Computed values

| formula | system | method | remark | result |
|---|---|---|---|---|
| free pair of neutral fluorine and platinum atoms | different orbitals for different spins, lowest state found | scalar-relativistic r2SCAN | - | twice the total spin projection (2S_z) at 0.25 Å 1; twice the total spin projection (2S_z) at 0.3 Å 1; twice the total spin projection (2S_z) at 0.35 Å 1; twice the total spin projection (2S_z) at 0.4 Å 1; twice the total spin projection (2S_z) at 0.45 Å 1; twice the total spin projection (2S_z) at 0.5 Å 1 |
| free pair of neutral vanadium and bromine atoms | different orbitals for different spins, lowest state found | scalar-relativistic LDA | unlike r2SCAN's | twice the total spin projection (2S_z) at 1 Å 0.00; twice the total spin projection (2S_z) at 1.1 Å 4; twice the total spin projection (2S_z) at 1.2 Å 2; twice the total spin projection (2S_z) at 1.3 Å 2; twice the total spin projection (2S_z) at 1.4 Å 2; twice the total spin projection (2S_z) at 1.5 Å 2 |
| free pair of neutral barium and bismuth atoms | different orbitals for different spins, lowest state found | scalar-relativistic LDA | unlike r2SCAN's | twice the total spin projection (2S_z) at 0.7 Å 3 |
| free pair of neutral titanium and cobalt atoms | different orbitals for different spins, lowest state found | scalar-relativistic Hartree-Fock | unlike r2SCAN's | twice the total spin projection (2S_z) at 0.5 Å 3 |
| an isolated pair of neutral Cr and Pd atoms | lowest electronic state found, spin-unrestricted | scalar-relativistic CCSD(T) | unlike r2SCAN's | twice the total spin projection (2S_z) at 1.4 Å 2 |
| an isolated pair of neutral Cr and Ru atoms | lowest electronic state found, spin-unrestricted | scalar-relativistic r2SCAN | spin-contaminated, so the true ground state's may differ | twice the total spin projection (2S_z) at 1.4 Å 2; twice the total spin projection (2S_z) at 1.8 Å 2; twice the total spin projection (2S_z) at 2 Å 2 |
| free pair of neutral ruthenium and rhenium atoms | different orbitals for different spins, lowest state found | scalar-relativistic r2SCAN | - | twice the total spin projection (2S_z) at 1.6 Å 3; twice the total spin projection (2S_z) at 1.8 Å 3; twice the total spin projection (2S_z) at 2 Å 3 |
| an isolated pair of neutral F and Si atoms | lowest electronic state found, spin-unrestricted | scalar-relativistic Hartree-Fock | unlike r2SCAN's | twice the total spin projection (2S_z) at 0.15 Å 3 |
| an isolated pair of neutral Y and Sb atoms | lowest electronic state found, spin-unrestricted | scalar-relativistic CCSD(T) | less sure, as one determinant describes the pair poorly; unlike r2SCAN's | twice the total spin projection (2S_z) at 1.6 Å 0.00 |
| free pair of neutral vanadium and lutetium atoms | different orbitals for different spins, lowest state found | scalar-relativistic r2SCAN | spin-contaminated, so the true ground state's may differ | twice the total spin projection (2S_z) at 1.3 Å 0.00; twice the total spin projection (2S_z) at 1.4 Å 0.00; twice the total spin projection (2S_z) at 1.5 Å 0.00; twice the total spin projection (2S_z) at 1.6 Å 0.00; twice the total spin projection (2S_z) at 2 Å 4 |
| free pair of neutral oxygen and rubidium atoms | different orbitals for different spins, lowest state found | scalar-relativistic r2SCAN | - | twice the total spin projection (2S_z) at 1.6 Å 1; twice the total spin projection (2S_z) at 1.8 Å 1; twice the total spin projection (2S_z) at 2 Å 1 |
| free pair of neutral vanadium and silver atoms | different orbitals for different spins, lowest state found | scalar-relativistic r2SCAN | - | twice the total spin projection (2S_z) at 2 Å 4; twice the total spin projection (2S_z) at 2.2 Å 4; twice the total spin projection (2S_z) at 2.4 Å 4 |
| free pair of neutral cadmium and tantalum atoms | different orbitals for different spins, lowest state found | scalar-relativistic ωB97M-V | unlike r2SCAN's | twice the total spin projection (2S_z) at 0.4 Å 3; twice the total spin projection (2S_z) at 0.9 Å 3; twice the total spin projection (2S_z) at 2 Å 3; twice the total spin projection (2S_z) at 2.2 Å 3; twice the total spin projection (2S_z) at 2.4 Å 3; twice the total spin projection (2S_z) at 2.6 Å 3 |
| an isolated pair of neutral V and Bi atoms | lowest electronic state found, spin-unrestricted | scalar-relativistic LDA | unlike r2SCAN's | twice the total spin projection (2S_z) at 0.3 Å 0.00; twice the total spin projection (2S_z) at 1.2 Å 2; twice the total spin projection (2S_z) at 1.4 Å 2 |
| free pair of neutral tellurium and thallium atoms | different orbitals for different spins, lowest state found | scalar-relativistic r2SCAN | - | twice the total spin projection (2S_z) at 1.6 Å 1; twice the total spin projection (2S_z) at 1.8 Å 1; twice the total spin projection (2S_z) at 2 Å 1; twice the total spin projection (2S_z) at 2.2 Å 1; twice the total spin projection (2S_z) at 2.4 Å 1 |
| free pair of neutral strontium and technetium atoms | different orbitals for different spins, lowest state found | scalar-relativistic r2SCAN | - | twice the total spin projection (2S_z) at 0.3 Å 1; twice the total spin projection (2S_z) at 0.4 Å 1; twice the total spin projection (2S_z) at 0.45 Å 1; twice the total spin projection (2S_z) at 0.5 Å 1; twice the total spin projection (2S_z) at 0.6 Å 1; twice the total spin projection (2S_z) at 0.7 Å 1 |